Calculated properties

Formula & Symmetry & Case & Method & Remark & Result \\
\hline
Ru & P63/mmc & free-standing 0.86 nm diameter [10-10] nanowire, 20 atoms per repeat & r²SCAN & - & N_broken/N_bulk for bonds no longer than 3.17 Å in the ideal cut 30 %; share of atoms with fewer nearest neighbours than in the bulk (ideal cut) 80 % \\
Al(CH3)I2* fragmentation step giving AlI2* + CH3* on a θ-CuAl2(001) slab terminated by Al & - & - & r2SCAN+rVV10//rev-vdW-DF2 & the same calculation in rev-vdW-DF2 missed its lab check & energy barrier for the surface reaction from the adsorbed initial state 0.58 eV; Ea,app (from the gas-phase reactant) -1.32 eV \\
gaseous SiCl3(NSi2H6)⁺ & - & doublet, cation of: trichloro(disilylamino)silane & ωB97X-D3(BJ) & - & Hirshfeld spin population on the disilylamido ligand 0.90 \\
Hf in place of one Si atom 1.4 Å below the Si-terminated NiSi2(111) surface & - & - & rev-vdW-DF2 & this method missed its lab check on pure metals & substitutional formation energy E_form (Hf supplied by solid hafnium, Si removed to solid silicon) 0.56 eV; E_seg (vs. equivalent site 4.6 Å deep, negative when this site is preferred) 0.53 eV \\
*RhCl(CO)2 + *O → *RhCl(CO) + *CO2 on Rh(211) & - & - & harmonic transition-state theory on r2SCAN+rVV10//rev-vdW-DF2 & the same calculation in rev-vdW-DF2 missed its lab check on barriers; the saddle is only one stage's, and another may be higher; DFT didn't follow the whole path; the slab's lower magnetic state isn't used & log₁₀(k1/s⁻¹), forward step, per site with θ = 1 for each adsorbed reactant, T = 200 °C -0.4; log₁₀(k1/s⁻¹), forward step, per site with θ = 1 for each adsorbed reactant, T = 300 °C 1.9; log₁₀(k1/s⁻¹), forward step, per site with θ = 1 for each adsorbed reactant, T = 400 °C 3.6; log10 of the reverse rate constant in s⁻¹ at 300 °C, per site at unit coverages 3.0 \\
a-In-Ga-O (cation ratio In:Ga = 1:1) & - & O atom (neighbours In at 2.10 Å (which has 7 O), In at 2.10 Å (5 O), In at 2.17 Å (4 O), In at 2.28 Å (7 O); 2.95 Å from the defect) at an O vacancy (charge +1; the missing O was bonded to 3 In and 1 Ga; nearest metals Ga at 2.1 Å, In at 2.1 Å, In at 2.3 Å, In at 2.5 Å and Ga at 3.3 Å) & HSE06 on r2SCAN geometries & a learned potential made the glass; this form is never the stable one in HSE06 & s-orbital spin population in the atom's PAW sphere 0.008 electrons; p-orbital spin population in the atom's PAW sphere 0.053 electrons \\
β-Ga2O3 & C2/m & N on O's site next to interstitial H, in its lowest form at each charge & HSE06 & the pair may not be bound; the supercell may bias an open shell's anisotropy; not checked against measurements & biaxial strain coefficient of the formation energy ((001) plane, tensile strain positive) in charge state +3, Fermi energy at the valence-band maximum -78 meV/%; dE^f/dε under [100] uniaxial tension, charge state +3, EF = EV 58 meV/% \\
amorphous TiO2 with 4.1 OH/nm² & - & bis(ethylcyclopentadienyl)ruthenium adsorbed on a full inhibitor layer of acetylacetone (enol) (bound by Hacac + OH* → C5H7O2* + H2O; 2.0 per nm²), in-plane cell area 1.46 nm², pressure of the gas 10 Pa & transition-state theory on optB88-vdW//r2SCAN+rVV10 & not checked against measurements; one patch of a glass that a learned potential made; with estimated vibrations & log10 of the equilibrium fractional coverage by the intact molecule at 250 °C, ignoring reactions -1.5 \\
elemental silicon-I & - & substitutional chromium impurity (Cr_Si), charge -1, spin 3/2, about C3v symmetry, nucleus: Si with 4 Si at 2.33 to 2.36 Å, 4.01 Å from the atom with the most spin, mean of 3 alike & HSE06 & - & ∫(ρ↑ − ρ↓) dV over the atom's Voronoi cell 0.017 electrons; s-orbital spin population in the atom's PAW sphere 0.004 electrons; p-orbital spin population in the atom's PAW sphere 0.008 electrons; d-orbital spin population in the atom's PAW sphere -0.001 electrons \\
Si46N32C26H28 model of a-SiCN:H at 21 at% H & - & one N2 molecule, min.-energy site, 1 cell, d(center–nearest atom) = 2.14 Å in pristine glass, min. contact d(N···H) = 2.34 Å & r2SCAN+rVV10 & not checked against measurements; the glass is a bond-switching model; bonds of the glass change; for the intact gas, which may also react with the glass & energy of solution from the gas phase (negative if energetically favourable) -0.25 eV; zero-point energy correction to the solution energy 0.03 eV \\
the gas-phase reaction Se(NHMe)2 → SeH(NHMe) + HN=CH2 & - & - & transition-state theory on r2SCAN-D4//PBE0-D3(BJ) & not checked against measurements & log10 k_uni (s⁻¹) in the high-pressure limit at 200 °C -5.9; log10 k_uni (s⁻¹) in the high-pressure limit at 300 °C -2.5; log10 k_uni (s⁻¹) in the high-pressure limit at 400 °C -0.1 \\
one Ru adatom on freestanding perfect 1H-WSe2 monolayer with the in-plane lattice expanded by 2% biaxially & - & - & rev-vdW-DF2 on r2SCAN+rVV10 geometries & the same calculation in r2SCAN+rVV10 missed its lab check & E_sheet + E_free atom − E_sheet+atom at the most stable site 3.03 eV; ΔETS for atom permeation, referenced to the gas-phase atom -2.10 eV \\